Within r²SCAN+rVV10, the reaction HfH3* + F* + SiH4(g) → HfH4* + SiH3F(g) at a top Hf atom (originally bonded to 6 F) on HfF4(-111) (1.78 nm² cell) (remark: not checked against measurements) is found to have a reaction energy of the ligand's uptake of 1.03 eV. A Si vacancy (charge 0; 2.1 Å into the Si from the interface; nearest its centre are Si at 0.8 Å, Si at 2.1 Å and O at 2.2 Å) in a stack of SiO2/Si(001) at 1.5% biaxial tensile strain was studied in PBEsol on HSE06 geometries (remark: atoms' shifts narrowly missed their lab check; one small model of the interface; atoms move off their sites), where its defect-induced initial-state Si 2p core-level shift for one atom 0.8 Å from the defect center equals 0.43 eV, its defect-induced initial-state Si 2p core-level shift for one atom 2.1 Å from the defect center equals -0.29 eV, its defect-induced initial-state O 1s core-level shift for one atom 2.2 Å from the defect center equals -0.29 eV, its defect-induced initial-state Si 2p core-level shift for one atom 2.2 Å from the defect center equals -0.14 eV, its defect-induced initial-state O 1s core-level shift for one atom 2.4 Å from the defect center equals -0.54 eV and its defect-induced initial-state Si 2p core-level shift for one atom 2.5 Å from the defect center equals -0.34 eV. the elementary step HCOOH* → COOH* + H* on Rh(211) precovered with 1.7 cyclopentadienyl groups per nm² (surface cell area 1.78 nm²) was studied in harmonic transition-state theory on optB88-vdW//rev-vdW-DF2 (remark: the same calculation in rev-vdW-DF2 missed its lab check on clean surfaces' barriers; the barrier may be too high, as the path starts above the reactants' lowest state; the layer rearranges into a higher form than its reference, and a lower one may exist; the search may have missed a lower arrangement of the layer; the saddle is mainly another motion than the bond's breaking), where its log10 of the forward rate constant in s⁻¹ at 200 °C equals 7.0, its log10 of the forward rate constant in s⁻¹ at 300 °C equals 7.9, its log10 of the forward rate constant in s⁻¹ at 400 °C equals 8.6 and its log10(k_rev/s⁻¹) at 300 °C, per site at unit coverages equals 1.5. A substitutional Ni impurity at the Si site in zincblende SiC (3C polytype, q = +1, S = 1/2, near-C3v symmetry) was studied in r²SCAN on HSE06 geometries, where its net unpaired spin on all carbon atoms combined equals 0.44 electrons, its net unpaired spin on all nickel atoms combined equals 0.49 electrons and its net unpaired spin on all silicon atoms combined equals 0.07 electrons. Within HISS, a substitutional Cu impurity at the Ti site in rutile TiO2 (P4_2/mnm) (spin magnetic moments of 4 and 3 μB in charge states +1 and 0, respectively) (remark: the same atoms are lower as another defect; depends on the cell's size; the host also self-traps holes; such values missed their lab check) is found to have a vertical photoionisation energy for hole release from charge state +1 of 2.17 eV. Within r²SCAN+rVV10, the reaction N-H* + AlH3(NMe3) → N-AlH2(NMe3)* + H2 (first ligand exchange) on (10-10) surface of AlN with one NH2 group on each outermost aluminum atom and one hydrogen atom on each outermost nitrogen atom (0.93 nm² supercell) (remark: this method missed its lab check on barriers; a higher saddle may lie on the way; a lower path may exist; other bonds change too) is found to have an activation barrier for the reverse reaction, starting from the adsorbed products of 1.89 eV. Y on Cd's site in Mg3CdTe4 (P-43m) (an ordered alloy) was studied in DD-RSH-CAM (remark: a lower state may be missing; a charge may not be stable; this method missed its lab check on levels), where its zero-phonon line for hole capture in charge state 0 equals 3.13 eV, its d_FC (hole capture, initial charge state 0) equals 0.69 eV, its mean phonon energy E_ph for capture of a hole by the 0 charge state equals 20 meV, its lower-bound estimate of the Huang–Rhys parameter S for hole trapping in charge state 0 equals 34.9, its classical barrier ΔE_b for non-radiative hole capture in the 0 charge state equals 2.14 eV and its PL band maximum ħω_max for radiative capture of a VBM hole in charge state 0 equals 2.43 eV. Within r²SCAN+rVV10, the reaction N-H* + Al(NMe2)3 → N-Al(NMe2)2* + HNMe2 (first ligand exchange) on β-Si3N4(0001) slab with 6.0 NH2 and 6.0 NH surface sites per nm² (1.50 nm² supercell) is found to have a vacuum-referenced highest occupied level of the reacted slab once any volatile product has desorbed of -4.43 eV, a slab LUMO energy relative to vacuum after the reaction step (any gaseous product removed) of -0.76 eV and a μ_after − μ_before for the surface in this step (per cell, outward component, without any gaseous product) of -0.16 e Å. A complex of a substitutional Al impurity at the Zr site and a substitutional N impurity at the O site in ordered Hf0.5Zr0.5O2 (Pc) (polar orthorhombic phase, Hf and Zr in alternate (001) planes, charge -1, spin 1/2, on the O site with 1 Hf and 2 Zr at a mean 2.11 Å, about C1 symmetry, nucleus: Zr with 6 O at 2.02 to 2.35 Å and 1 N at 2.25 Å, 2.25 Å from the atom with the most spin) was studied in PBEsol on HSE06 geometries (remark: the isotropic part is numerically unsure by about 3 MHz; the isotropic part lacks core polarization), where its isotropic component of the ⁹¹Zr hyperfine tensor equals 8.57 MHz. A complex of a substitutional Al impurity at the Ga site and a substitutional Si impurity at the Ga site in Ga1 N1 (charge +1, Cs symmetry, local vibrational mode: the 2nd highest of 9 found about its light atoms, mainly a stretch of N-Si) was studied in RPBE at r²SCAN's lattice (remark: further local modes may be missing; may lie within the host's longitudinal optical band), where its wave number within the harmonic approximation equals 773 cm^-1. cubic SrTiO3 (Pm-3m) with Ta on 12.5% of the Ti sites (2.1×10²¹ cm⁻³) (periodic array of neutral dopants, at the undoped r2SCAN lattice, no spin-orbit coupling) was studied in LAK on r²SCAN geometries (remark: not checked against measurements; forms that distort the whole host were lower), where its energy shift upon doping of the lowest component of the split valence band maximum equals -0.329 eV, its spectral weight of the lowest sublevel of the split valence band edge equals 28 %, its dopant-induced energy shift of the second-lowest-lying state split from the valence-band edge equals -0.126 eV and its spectral weight in the next-to-lowest level arising from valence band edge splitting equals 72 %. Within harmonic transition-state theory on rev-vdW-DF2, the reaction CN* → C* + N* on Ru/Si-terminated CsCl-type RuSi(110) precovered with 14.4 Si per nm² (surface cell area 0.97 nm²) (remark: this method missed its lab check on clean surfaces' barriers; the surface itself rearranges; only an estimate, as no saddle converged) is found to have a log10(k_rev/s⁻¹) at 300 °C, per site at unit coverages of -10.8. A Cl atom (bonded to Cl, and to O and Zr of the surface) of intact adsorbed Cl2 on hydroxylated monoclinic ZrO2 (-111) facet with 4.5 μ-OH groups per nm² (adsorbed at an areal density of 0.75/nm²) was studied in r²SCAN ΔSCF on r²SCAN+rVV10 geometries (remark: its lab check passed, but had no case like this; at best metastable, as a reacted form is lower; a bond of the surface opens; less sure, as electrons probably drifted into a level that the hole pulls down), where its Cl 2p3/2 BE (vs. E_vac of the adsorbate-free surface, one-point calibration to experiment) equals 205.09 eV. the reaction Ru(Me-amd)2(CO)2* → Ru(CH3NC(CH3)NCH2)(Me-amd)(CO)2* + H* on Ru(10-15) precovered with 5.9 O per nm² (1.69 nm² cell, Me-amd: N,N'-dimethylacetamidinate) was studied in optB88-vdW//rev-vdW-DF2 (remark: the same calculation in rev-vdW-DF2 missed its lab check on clean surfaces' barriers; the layer rearranges into a higher form than its reference, and a lower one may exist; the search may have missed a lower arrangement of the layer; it binds differently on the clean surface), where its transition-state destabilisation relative to the clean surface, both energies referenced to the gas (positive = less stable) equals 1.89 eV. An O atom (bonded to 2 In and 1 Zn; 3.46 Å from the defect) at an O vacancy (charge +2; the missing O was bonded to 1 In and 3 Zn; nearest metals In at 1.9 Å, Zn at 2.2 Å, Zn at 2.6 Å, Zn at 3.0 Å and Zn at 3.3 Å) in a-InZnO (In:Zn = 1:1) was studied in HSE06 on r²SCAN geometries (remark: such values missed their lab check; a learned potential made the glass; includes a lasting rearrangement of the glass), where its ¹⁷O quadrupole coupling constant (C_Q) equals 5.13 MHz. Ge on Si's site with added H near the interface of nitrided SiO2 on the polar faces of 4H-SiC (depth 3.2 Å into 4H-SiC measured from interface 1, the (0001) Si face of 4H-SiC facing nitrided SiO2) was studied in HSE06 (remark: one site in one model), where its total spin magnetisation in charge state -1 equals 0.00 μB. Be substituting for Pt at the unstable stacking fault for 1/6[11-2] slip on (111) in Pt (Fm-3m) was studied in RPBE on r²SCAN geometries (remark: not checked against measurements), where its E_seg at the site nearest the fault plane, negative for binding equals 0.066 eV and its ΔE_seg (most favorable site near the fault, negative = segregation favored) equals -0.031 eV. Within DD-RSH-CAM, a substitutional Ir impurity at the In site in ordered In0.25Al0.75P (P-43m) (chemically ordered alloy) (remark: spin-orbit coupling matters here, and is left out; less sure for a partly filled d or f shell) is found to have a (2+/+) CTL above the VBM of 0.41 eV, a (2+/+) CTL below the CBM of 2.14 eV, a (+/0) CTL above the VBM of 1.03 eV, a (+/0) CTL below the CBM of 1.52 eV, a (0/−) CTL above the VBM of 1.44 eV and a (0/−) CTL below the CBM of 1.11 eV. Within r²SCAN ΔSCF, an O atom (neighbours Ga at 1.84 Å (which has 4 O), Ga at 1.86 Å (4 O), In at 2.15 Å (5 O)) in a-InGaO (In:Ga = 1:5) (defect-free, melt-quenched sample 6) (remark: not checked against measurements; a learned potential made the glass) is found to have an O 1s chemical shift in binding energy, referenced to the average of all O sites in the defect-free film of 0.26 eV. A primary Mg recoil in Mg1 O1 (Fm-3m) (primary knock-on atom with 6 bonds to O, initial kinetic energy 74 eV, directed along [-1 -0.88 -0.23], 42° from head-on with a bonded neighbor, aimed 0.6 Å wide of the Mg atom 2.9 Å ahead, one 184-atom simulation at 0 K) was studied in r²SCAN molecular dynamics, where its E_kin of the PKA at 3.25 fs equals 69.49 eV, its E_kin of the PKA at 4.67 fs equals 64.65 eV, its E_kin of the PKA at 7.12 fs equals 54.90 eV, its E_kin of the PKA at 10.34 fs equals 29.33 eV, its E_kin of the PKA at 15.16 fs equals 10.94 eV and its E_kin of the PKA at 22.96 fs equals 1.47 eV. Within r²SCAN, the nearest metal to an H on metal at an O vacancy holding one H (charge +1) in amorphous In-Zn oxide (In:Zn = 5:1) (remark: such values missed their lab check, which had only other elements; a learned potential made the glass; some sites include a lasting rearrangement of the glass) is found to have an average magnitude of C_Q = e²qQ/h for ¹¹⁵In over 14 sites where the species is In of 208 MHz, a ¹¹⁵In C_Q magnitude (min. of 14 In sites) of 137 MHz, a magnitude of the ¹¹⁵In NQCC C_Q, highest of 14 In-occupied sites of 367 MHz, a 1σ width of the distribution of indium-115 quadrupolar coupling (C_Q) magnitudes over 14 In sites of 76 MHz, a mean absolute value of C_Q(In-115) over the 7 sites bonded to 4 O plus 1 H of 223 MHz and a mean absolute value of C_Q(In-115) over the 6 sites bonded to 5 O plus 1 H of 163 MHz. Within PBE0-D3(BJ)//ωB97X-D3(BJ), the gas-phase dissociative ionization e⁻ + As(NH2)(OtBu)2 → As(OtBu)2 + NH2⁺ + 2 e⁻ (remark: not checked against measurements) is found to have a thermodynamic threshold (T = 0 K) of 14.09 eV. 2H-MoS2 (space group P63/mmc) with V replacing 3.12% of the Mo atoms (5.8×10²⁰ cm⁻³) (bulk layered structure, periodically repeated neutral impurities, r2SCAN+rVV10 lattice of the pure host, spin-orbit coupling not included) was studied in r²SCAN on r²SCAN+rVV10 geometries (remark: not checked against measurements), where its ratio of free-hole concentration to dopant concentration equals 1. The etch step (*O)2SiF2 + H2O(g) + H2O(g) → (*O)SiF2(OH) + *OH + H2O(g) (H2O breaking the Si-O back bond, with a second H2O as the proton's relay; once the site has reacted with 1 HF) on amorphous SiO2 with a surface OH density of 4.1 nm⁻² (Si site with initial bond lengths Si-F 1.57, 1.58 Å and Si-O 1.60, 1.61 Å, breaking the 1.61 Å bond, 1.45 nm² cell) was studied in transition-state theory on HSE06-D3(BJ)//r²SCAN+rVV10 with a CCSD(T) cluster correction (remark: r2SCAN+rVV10 missed its lab check on barriers; a higher saddle may lie on the way; one patch of a glass that a learned potential made; one site of one small amorphous model; the surface is metastable, as it has a lower form), where its log₁₀ of the surface reaction rate constant k (s⁻¹) from the adsorbed state at 25 °C equals -7.9 and its log₁₀ of the surface reaction rate constant k (s⁻¹) from the adsorbed state at 250 °C equals 0.0.